We ran DFT-HSE06 on La2MgO4 (space group I4/mmm) and found that its calculated lowest direct bandgap is 3.97 eV and its calculated band gap including spin-orbit coupling is 3.81 eV.
When C15H13Cl2NO2 (space group P-1) is calculated with DFT-HSE06, the calculated lowest direct bandgap is 4.04 eV and the calculated band gap including spin-orbit coupling is 3.99 eV.
When Ti2Se3 (space group R-3) is calculated with DFT-HSE06, the calculated lowest direct bandgap is 0.98 eV.
We ran DFT-HSE06 on C12H9GdN2O8 (space group Cc) and found that its calculated lowest direct bandgap is 3.14 eV.
Measurements on HfTiO4 (orthorhombic, Pbcn) find an optical gap of 3.42 eV (film, annealed, indirect allowed transition, XPS Hf:Ti 0.38:0.62, optical absorption). When hafnium titanate (space group I41/a) is calculated with GW (G₀W₀@r2SCAN), the calculated lowest direct bandgap is 5.47 eV, the Z factor at the valence band edge is 0.76, the quasiparticle renormalization factor Z at the CBM is 0.75, the calculated band gap including spin-orbit coupling is 5.31 eV and the calculated smallest same-k valence-to-conduction gap with SOC is 5.47 eV.
We ran DFT-HSE06 on K2ZrSnSe4 (space group P2/m) and found that its calculated lowest direct bandgap is 0.48 eV, its calculated band gap including spin-orbit coupling is 0.29 eV and its calculated smallest same-k valence-to-conduction gap with SOC is 0.47 eV.
We ran DFT-HSE06 on C24H24N2O12 (space group P-1) and found that its calculated lowest direct bandgap is 2.15 eV and its calculated band gap including spin-orbit coupling is 2.16 eV.
When silver phosphate (space group C2/c) is calculated with GW (G₀W₀@r2SCAN), the calculated lowest direct bandgap is 2.66 eV, the Z factor at the valence band edge is 0.75, the quasiparticle renormalization factor Z at the CBM is 0.79, the calculated band gap including spin-orbit coupling is 2.06 eV and the calculated smallest same-k valence-to-conduction gap with SOC is 2.64 eV.
When La2ZnSe4 (phase not stated) is measured, the band gap is 1.86 eV. We ran DFT-HSE06 on La2ZnSe4 (space group Fd-3m) and found that its calculated lowest direct bandgap is 0.99 eV, its calculated band gap including spin-orbit coupling is 0.85 eV and its calculated smallest same-k valence-to-conduction gap with SOC is 0.85 eV.
We ran DFT-HSE06 on Ra2La2MgTi3O12 (space group R-3m) and found that its calculated lowest direct bandgap is 3.92 eV, its calculated band gap including spin-orbit coupling is 3.76 eV and its calculated smallest same-k valence-to-conduction gap with SOC is 3.76 eV.
When PbSn2I6 (space group R-3m) is calculated with DFT-HSE06, the calculated lowest direct bandgap is 2.46 eV, the calculated band gap including spin-orbit coupling is 1.88 eV and the calculated smallest same-k valence-to-conduction gap with SOC is 1.88 eV.
When Pb2HgI4 (space group R-3m) is calculated with DFT-HSE06, the calculated lowest direct bandgap is 2.48 eV, the calculated band gap including spin-orbit coupling is 1.70 eV and the calculated smallest same-k valence-to-conduction gap with SOC is 1.70 eV.